Simulation summary

NiIr2F9 (space group P321, no. 150) by r²SCAN+U -> distance between the nearest iridium and fluorine atoms 1.94 Å, distance between the nearest nickel and fluorine atoms 2.03 Å
SrCa2CuF8 (space group P-1, no. 2) by r2SCAN -> distance between the nearest copper and fluorine atoms 1.88 Å, distance between the nearest calcium and fluorine atoms 2.24 Å, distance between the nearest strontium and fluorine atoms 2.38 Å
betaII-Li2FeSiO4 by r²SCAN+U -> distance between the nearest silicon and oxygen atoms 1.63 Å, distance between the nearest lithium and oxygen atoms 1.93 Å, distance between the nearest iron and oxygen atoms 1.99 Å
C40 TiSi2 (space group P6222, no. 180) by r2SCAN -> shortest Si–Si bond length 2.55 Å, distance between the nearest titanium and silicon atoms 2.58 Å
V9Se8 (space group P1, no. 1) by r2SCAN -> distance between the nearest vanadium and selenium atoms 2.52 Å, shortest V–V bond length 2.55 Å
Ag2CdZn3Ga2S8 (space group P1, no. 1) by r2SCAN -> distance between the nearest gallium and sulfur atoms 2.27 Å, distance between the nearest zinc and sulfur atoms 2.31 Å, distance between the nearest cadmium and sulfur atoms 2.51 Å, distance between the nearest silver and sulfur atoms 2.52 Å
Ba3Lu2O7 (space group I4/mmm, no. 139) by r2SCAN -> distance between the nearest lutetium and oxygen atoms 2.14 Å, distance between the nearest barium and oxygen atoms 2.59 Å
Cs3Sb2Br9 (space group P-3m1) by r²SCAN+rVV10 -> distance between the nearest antimony and bromine atoms 2.67 Å, distance between the nearest cesium and bromine atoms 3.90 Å
ordered Sc0.25Ga0.75N (space group Cm, no. 8) by r2SCAN -> distance between the nearest gallium and nitrogen atoms 1.93 Å, distance between the nearest scandium and nitrogen atoms 2.03 Å
olivine-type NaYGeO4 by r2SCAN -> distance between the nearest germanium and oxygen atoms 1.73 Å, distance between the nearest yttrium and oxygen atoms 2.21 Å, distance between the nearest sodium and oxygen atoms 2.37 Å
Rb4Mg3H10 (space group Cmce, no. 64) by r2SCAN -> distance between the nearest magnesium and hydrogen atoms 1.89 Å, distance between the nearest rubidium and hydrogen atoms 2.86 Å
InN (space group F-43m, no. 216) by r2SCAN -> distance between the nearest indium and nitrogen atoms 2.16 Å
Y4CN (space group Imma, no. 74) by r2SCAN -> distance between the nearest yttrium and nitrogen atoms 2.46 Å, distance between the nearest yttrium and carbon atoms 2.47 Å
Ba3Fe2O8 (space group C2/m, no. 12) by r²SCAN+U -> distance between the nearest iron and oxygen atoms 1.71 Å, distance between the nearest barium and oxygen atoms 2.61 Å
LaAlO3 (space group Imma, no. 74) by r2SCAN -> distance between the nearest aluminum and oxygen atoms 1.90 Å, distance between the nearest lanthanum and oxygen atoms 2.50 Å
HoD3-type SmH3 by r2SCAN -> shortest H–H bond length 2.18 Å, distance between the nearest samarium and hydrogen atoms 2.20 Å
Cu2MgGeTe4 (space group I-42m) by r²SCAN+rVV10 -> distance between the nearest copper and tellurium atoms 2.56 Å, distance between the nearest germanium and tellurium atoms 2.63 Å, distance between the nearest magnesium and tellurium atoms 2.79 Å
Pd3Se4 (space group Fd-3m, no. 227) by r2SCAN -> distance between the nearest palladium and selenium atoms 2.47 Å
Tl2SnCl6 (space group Fm-3m, no. 225) by r²SCAN+rVV10 -> distance between the nearest tin and chlorine atoms 2.44 Å, distance between the nearest thallium and chlorine atoms 3.49 Å
CaCu3Rh4O12 (space group Im-3, no. 204) by r2SCAN -> distance between the nearest copper and oxygen atoms 1.87 Å, distance between the nearest rhodium and oxygen atoms 2.00 Å, distance between the nearest calcium and oxygen atoms 2.61 Å
Dy2SnS5 (space group Pbam, no. 55) by r2SCAN -> distance between the nearest tin and sulfur atoms 2.55 Å, distance between the nearest dysprosium and sulfur atoms 2.74 Å
12R-Ba4ZrRu3O12 by r2SCAN -> distance between the nearest ruthenium and oxygen atoms 1.98 Å, distance between the nearest zirconium and oxygen atoms 2.08 Å, distance between the nearest barium and oxygen atoms 2.82 Å
Mg3PN (space group P4/mbm, no. 127) by r2SCAN -> distance between the nearest magnesium and nitrogen atoms 2.09 Å, distance between the nearest magnesium and phosphorus atoms 2.70 Å
Ba6TeSe3S2 (space group C2/m, no. 12) by r²SCAN+rVV10 -> distance between the nearest barium and sulfur atoms 3.22 Å, distance between the nearest barium and selenium atoms 3.23 Å, distance between the nearest barium and tellurium atoms 3.39 Å